Simulation summary

Compound & Space group & Functional & Remark & Result \\
\hline
orthorhombic Ti2WAl3 & Cmmm, #65 & PBEsol & - & Voigt–Reuss–Hill shear modulus 68.10 GPa; E_Hill 176.4 GPa; Hill-averaged Poisson ratio 0.295; aggregate compressional wave velocity V_P 6.011 km/s; transverse elastic wave velocity in the polycrystal 3.242 km/s; Θ_D (elastic) 433.1 K \\
cubic VMg3Se4 & P-43m, #215 & PET-OMat-S (machine-learned potential) & - & Voigt–Reuss–Hill shear modulus 8.43 GPa; E_Hill 22.10 GPa; second-order elastic constant C11 32.44 GPa; second-order elastic constant C12 12.95 GPa; second-order elastic constant C44 7.65 GPa; Hill-averaged Poisson ratio 0.311 \\
tetragonal PdPt5Fe2 & I4/mmm, #139 & EAM (force field) & not the ground state & Voigt–Reuss–Hill shear modulus 76.73 GPa; E_Hill 210.3 GPa; second-order elastic constant C11 384.5 GPa; second-order elastic constant C12 186.5 GPa; second-order elastic constant C13 236.4 GPa; second-order elastic constant C33 340.9 GPa \\
InAl5As6 & R3 & PET-OMAD-S (machine-learned potential) & - & Voigt–Reuss–Hill shear modulus 33.39 GPa; E_Hill 85.57 GPa; second-order elastic constant C11 112.9 GPa; second-order elastic constant C12 47.83 GPa; second-order elastic constant C13 33.49 GPa; second-order elastic constant C33 131.6 GPa \\
trigonal Ta2Zr2CN & P3m1, #156 & PET-OMAD-S (machine-learned potential) & - & Voigt–Reuss–Hill shear modulus 79.25 GPa; E_Hill 207.3 GPa; second-order elastic constant C11 325.5 GPa; second-order elastic constant C12 95.18 GPa; second-order elastic constant C13 112.6 GPa; second-order elastic constant C33 327.5 GPa \\
tetragonal BaMgAsCl & P4/nmm, #129 & PET-MAD-S 1.6 (machine-learned potential) & - & Voigt–Reuss–Hill shear modulus 20.66 GPa; E_Hill 52.08 GPa; second-order elastic constant C11 73.67 GPa; second-order elastic constant C12 19.74 GPa; second-order elastic constant C13 21.74 GPa; second-order elastic constant C33 54.57 GPa \\
tetragonal MgTaNi2 & P4/mmm, #123 & PET-OMAD-S (machine-learned potential) & - & Voigt–Reuss–Hill shear modulus 49.58 GPa; E_Hill 128.4 GPa; second-order elastic constant C11 156.7 GPa; second-order elastic constant C12 114.3 GPa; second-order elastic constant C13 61.37 GPa; second-order elastic constant C33 160.9 GPa \\
tetragonal AgAcPb2Se4 & I4/mmm, #139 & SevenNet-l3i5 (machine-learned potential) & - & Voigt–Reuss–Hill shear modulus 18.35 GPa; E_Hill 47.99 GPa; second-order elastic constant C11 99.52 GPa; second-order elastic constant C12 17.96 GPa; second-order elastic constant C13 18.94 GPa; second-order elastic constant C33 68.43 GPa \\
CaPbCdO2I2 & Cm & MACE-MPA-0+D3(BJ) (machine-learned potential) & - & Voigt–Reuss–Hill shear modulus 16.05 GPa; E_Hill 41.57 GPa; maximum phonon frequency at Γ (simulation cell) 463.9 cm⁻¹; Hill-averaged Poisson ratio 0.295; aggregate compressional wave velocity V_P 2.975 km/s; transverse elastic wave velocity in the polycrystal 1.604 km/s \\
cubic NbRuP & F-43m, #216 & LDA & - & Voigt–Reuss–Hill shear modulus 76.35 GPa; E_Hill 205.9 GPa; second-order elastic constant C11 300.7 GPa; second-order elastic constant C12 189.1 GPa; second-order elastic constant C44 94.21 GPa; Hill-averaged Poisson ratio 0.348 \\
Mg2Hg4TeSe5 & Cm & PBEsol & - & Voigt–Reuss–Hill shear modulus 13.50 GPa; E_Hill 36.97 GPa; maximum phonon frequency at Γ (simulation cell) 282.8 cm⁻¹; MgHg2Te3–MgHg2Se3 mixing energy (Imm2 endmembers as reference) 13.47 meV atom⁻¹; Hill-averaged Poisson ratio 0.370; aggregate compressional wave velocity V_P 3.150 km/s \\
monoclinic Sc3Al3N2O6 & C2/m, #12 & MACE-MPA-0 (machine-learned potential) & - & Voigt–Reuss–Hill shear modulus 52.01 GPa; E_Hill 141.4 GPa; Hill-averaged Poisson ratio 0.359; aggregate compressional wave velocity V_P 8.022 km/s; transverse elastic wave velocity in the polycrystal 3.761 km/s; Θ_D (elastic) 567.4 K \\
tetragonal LaTiAs & P4/nmm, #129 & PET-MAD-S 1.6 (machine-learned potential) & - & Voigt–Reuss–Hill shear modulus 32.21 GPa; E_Hill 82.13 GPa; second-order elastic constant C11 109.5 GPa; second-order elastic constant C12 75.02 GPa; second-order elastic constant C13 36.49 GPa; second-order elastic constant C33 68.65 GPa \\
orthorhombic GeSi3O8 & Cmmm, #65 & PET-OMAD-S (machine-learned potential) & - & Voigt–Reuss–Hill shear modulus 185.5 GPa; E_Hill 452.4 GPa; Hill-averaged Poisson ratio 0.219; aggregate compressional wave velocity V_P 10.38 km/s; transverse elastic wave velocity in the polycrystal 6.226 km/s; Θ_D (elastic) 1015 K \\
monoclinic Sc3Br2ClI6 & Cm, #8 & rVV10 & - & Voigt–Reuss–Hill shear modulus 3.48 GPa; E_Hill 9.35 GPa; maximum phonon frequency at Γ (simulation cell) 409.6 cm⁻¹; ScBrI2–ScClI2 mixing energy (Cm endmembers as reference) 0.132 meV atom⁻¹; Hill-averaged Poisson ratio 0.345 \\
TaNbVSi6 & P2 & PET-MAD-S 1.6 (machine-learned potential) & - & Voigt–Reuss–Hill shear modulus 141.8 GPa; E_Hill 331.9 GPa; Hill-averaged Poisson ratio 0.170; aggregate compressional wave velocity V_P 7.340 km/s; transverse elastic wave velocity in the polycrystal 4.629 km/s; Θ_D (elastic) 633.1 K \\
hexagonal Hf3N & P6_322, #182 & PET-OMat-S (machine-learned potential) & - & Voigt–Reuss–Hill shear modulus 74.01 GPa; E_Hill 188.7 GPa; second-order elastic constant C11 227.0 GPa; second-order elastic constant C12 102.5 GPa; second-order elastic constant C13 84.71 GPa; second-order elastic constant C33 259.8 GPa \\
tetragonal Ga3BN2P2 & P-4m2, #115 & PBEsol & - & Voigt–Reuss–Hill shear modulus 91.89 GPa; E_Hill 227.8 GPa; second-order elastic constant C11 288.4 GPa; second-order elastic constant C12 45.64 GPa; second-order elastic constant C13 104.3 GPa \\
rhombohedral ZnHfAs2 & R-3m, #166 & SevenNet-l3i5 (machine-learned potential) & - & Voigt–Reuss–Hill shear modulus 15.00 GPa; E_Hill 42.57 GPa; second-order elastic constant C11 113.4 GPa; second-order elastic constant C12 60.29 GPa; second-order elastic constant C13 78.24 GPa; second-order elastic constant C33 148.8 GPa \\
tetragonal Mg2GeS4 & I-42m, #121 & MACE-MPA-0 (machine-learned potential) & - & Voigt–Reuss–Hill shear modulus 13.28 GPa; E_Hill 35.41 GPa; second-order elastic constant C11 49.95 GPa; second-order elastic constant C12 22.75 GPa; second-order elastic constant C13 32.61 GPa; second-order elastic constant C33 42.92 GPa \\
LiOsF6 & P312 & GAM & - & Voigt–Reuss–Hill shear modulus 14.75 GPa; E_Hill 37.64 GPa; second-order elastic constant C11 47.33 GPa; second-order elastic constant C12 16.76 GPa; second-order elastic constant C13 16.00 GPa; second-order elastic constant C33 61.38 GPa \\
MgLu2GeO6 & R-3 & PET-OMat-S (machine-learned potential) & - & Voigt–Reuss–Hill shear modulus 78.05 GPa; E_Hill 192.6 GPa; second-order elastic constant C11 273.9 GPa; second-order elastic constant C12 105.1 GPa; second-order elastic constant C13 34.43 GPa; second-order elastic constant C33 214.6 GPa \\
monoclinic Na2ScSbTe4 & P2/m, #10 & MACE-MPA-0 (machine-learned potential) & - & Voigt–Reuss–Hill shear modulus 16.37 GPa; E_Hill 41.03 GPa; Hill-averaged Poisson ratio 0.253; aggregate compressional wave velocity V_P 3.190 km/s; transverse elastic wave velocity in the polycrystal 1.835 km/s; Θ_D (elastic) 193.4 K \\
orthorhombic Sc2SeS2 & Fdd2, #43 & PET-MAD-S 1.6 (machine-learned potential) & - & Voigt–Reuss–Hill shear modulus 39.53 GPa; E_Hill 95.51 GPa; maximum phonon frequency at Γ (simulation cell) 347.8 cm⁻¹; Sc2S3–Sc2Se3 mixing energy (Fddd endmembers as reference) 7.785 meV atom⁻¹; Hill-averaged Poisson ratio 0.208; aggregate compressional wave velocity V_P 5.555 km/s \\